{"compound": "NaBe4As3", "space_group": "P4/mmm", "method": "AM05", "formation energy [eV/atom]": -0.17}
{"compound": "AuIn2Bi", "space_group": "R3m", "method": "DFT-LDA", "remark": "doubtful: it includes the strain energy of another functional's geometry", "formation energy [eV/atom]": -0.07}